Calculated properties

[r2SCAN+U] LiMnP3O9 [P212121]: Mn 3d PDOS per atom integrated over occupied states = 5.2, occupied Mn 3d band centre relative to the VBM = -1.75 eV, P 3p PDOS per atom integrated over occupied states = 1.0, occupied P 3p band centre relative to the VBM = -6.81 eV, O 2p PDOS per atom integrated over occupied states = 4.9, occupied O 2p band centre relative to the VBM = -4.33 eV
[r2SCAN meta-GGA] Zn6GaAl12 [R-3]: hyperbolic bandwidth = 0.00 eV, interband ε_2 averaged over 800–2500 nm = 41
[r2SCAN meta-GGA] LaFeGe [P4/nmm]: distance between the nearest iron and germanium atoms = 2.52 Å, distance between the nearest lanthanum and iron atoms = 3.10 Å
[r2SCAN meta-GGA] Ba3InNb2O9 [P-3m1]: Ba 5p PDOS per atom integrated over occupied states = 5.9, E_F-referenced center of mass of the occupied Ba 5p partial DOS = -13.89 eV, In 5s PDOS per atom integrated over occupied states = 0.5, E_F-referenced center of mass of the occupied In 5s partial DOS = -8.69 eV, In 5p PDOS per atom integrated over occupied states = 0.7, E_F-referenced center of mass of the occupied In 5p partial DOS = -6.64 eV
[r2SCAN+rVV10] AgLa₂ScSe₅ [Cmc2₁]: V_zz(Ag) = 10.0 ×10²¹ V/m², η of the EFG at Ag = 0.27, V_zz(Sc) = -2.66 ×10²¹ V/m², η of the EFG at Sc = 0.39, absolute value of the nuclear quadrupole coupling constant of scandium = 14.1 MHz, highest Sc NQR frequency = 2.98 MHz
[r2SCAN meta-GGA] BMnSi [P2₁/m]: ΔE_f = -0.22 eV/atom
[r2SCAN meta-GGA] Ti2NiGe2 [C2/m]: free-carrier plasma frequency = 2.47 eV, r.m.s. Fermi speed = 2.44 ×10⁵ m/s, electrical resistivity times electron MFP = 22.6 ×10⁻¹⁶ Ω m², lowest Drude plasma frequency = 2.22 eV, largest principal plasma frequency = 2.72 eV, resistivity scaling figure of merit ρλ for the best axis = 19.9 ×10⁻¹⁶ Ω m²
[r2SCAN meta-GGA] CoFe₃Ta₂ [R3̄m]: shortest Fe–Fe distance = 2.39 Å, distance between the nearest iron and cobalt atoms = 2.43 Å, distance between the nearest tantalum and cobalt atoms = 2.80 Å
[r2SCAN meta-GGA] CuP₂Ti [P4/nmm]: ΔE_f = -0.66 eV/atom
[r2SCAN meta-GGA] Ag₃SiSr [P4/nmm]: imaginary part of the interband dielectric function at 3 eV = 5.9, imaginary part of the interband dielectric function at 5 eV = 4.4
[r2SCAN meta-GGA] KCaVO4 [Cmcm]: calculated bandgap energy = 4.08 eV
[r2SCAN+rVV10] Ag₂SSe₃SnSr [P1]: bulk elastic modulus = 40 GPa
[r2SCAN shifted to the HSE06 gap + spin-orbit coupling] BiCdI [P2₁/m]: RI at 589 nm (along b) = 2.93, refractive index for 589 nm light polarised at an angle of 28° to the a-axis = 3.25, principal index of refraction at λ = 589 nm with vibration direction 14° from c = 4.31
[r2SCAN+rVV10] TiNbTe4 [P2/m]: C11 = 93.6 GPa, C12 = 22.9 GPa, C13 = 15.1 GPa, C22 = 97.6 GPa, C23 = 14.6 GPa, C33 = 35.7 GPa
[r2SCAN meta-GGA] SrAg3In [Cm]: ΔE_f = -0.23 eV/atom
[r2SCAN shifted to the HSE06 gap] Pt₃Rb₂S₆U [Fmmm]: refractive index at 589 nm for light polarized along a = 2.74, RI at 589 nm (along b) = 2.35, c-axis refractive index at 589 nm = 2.77
[r2SCAN+rVV10] KLaMnTe₃ [Cmcm]: absolute local spin moment on Mn including SOC = 4.28 μ_B
[r2SCAN+rVV10 shifted to the HSE06 gap] K₂S₃Si [C2/m]: direct absorption edge (α = 1 μm⁻¹) = 4.41 eV, calculated blueshift of the absorption onset from the bandgap = 0.64 eV, direct absorption edge (α = 10 μm⁻¹) = 4.98 eV, α_dir(589 nm) = 0.00 per μm, theoretical maximum power conversion efficiency of a 0.5 μm thick solar cell from direct absorption = 0.0 %
[r2SCAN+rVV10] MoS₁₀Ta₄ [Cm]: bulk elastic modulus = 55 GPa
[r2SCAN+U] CoO₆TeZn [P3̄1c]: Weiss temperature θ_W = -25 K
[r2SCAN meta-GGA] Nb12WSn3 [Pmmm]: reflectance at a wavelength of 450 nm = 55 %, reflectance at a wavelength of 550 nm = 59 %, reflectance at a wavelength of 633 nm = 62 %, reflectance at a wavelength of 650 nm = 62 %
[r2SCAN meta-GGA] GeNi₄V [C2/m]: C46 = -30.8 GPa
[r2SCAN meta-GGA] Cu₂Si₂Y [P4/nmm]: calculated bandgap energy = 0.00 eV
[r2SCAN meta-GGA] IrO₃Sr [Cmcm]: distance between the nearest iridium and oxygen atoms = 1.99 Å, distance between the nearest strontium and oxygen atoms = 2.49 Å
[r2SCAN+rVV10] Na2PaU2S6 [C2/m]: m(Pa) = 1.00 μ_B, m(U) = 2.46 μ_B
[r2SCAN+rVV10] K₄S₈ScY₃ [R3̄m]: K 3p PDOS per atom integrated over occupied states = 6.0, occupied K 3p band centre relative to the VBM = -12.81 eV, Y 4d PDOS per atom integrated over occupied states = 1.8, Sc 3d PDOS per atom integrated over occupied states = 1.5, S 3p PDOS per atom integrated over occupied states = 5.0, occupied S 3p band centre relative to the VBM = -1.53 eV
[r2SCAN meta-GGA] Ni2Pt4Cu5 [P2/m]: calculated SOC-corrected band gap = 0.00 eV
[r2SCAN meta-GGA] GeHg₂P₄Si [I4̄]: average partial charge on mercury by Bader partitioning = 0.24 e, average partial charge on germanium by Bader partitioning = 0.79 e, average partial charge on silicon by Bader partitioning = 2.10 e, average partial charge on phosphorus by Bader partitioning = -0.84 e
[r2SCAN meta-GGA] AuHf₃Pt₁₂ [P4/mmm]: Re ε_r at 633 nm wavelength = 8.7, dielectric loss factor ε″ at 633 nm wavelength = 35
[r2SCAN+rVV10] Ni₂Te₂Y₅ [Cmcm]: L* = 69, CIE 1976 a* coordinate = 2, CIE b* = 4, CIELAB chroma C* = 4
[r2SCAN meta-GGA] AgMg₂Zn₃ [Fmmm]: shortest Zn–Zn distance = 2.51 Å, distance between the nearest silver and zinc atoms = 2.61 Å, distance between the nearest magnesium and zinc atoms = 2.92 Å, distance between the nearest magnesium and silver atoms = 2.96 Å
[r2SCAN+rVV10] BiNa₄Te₈Y₃ [R3̄m]: distance between the nearest yttrium and tellurium atoms = 3.09 Å, distance between the nearest bismuth and tellurium atoms = 3.12 Å, distance between the nearest sodium and tellurium atoms = 3.19 Å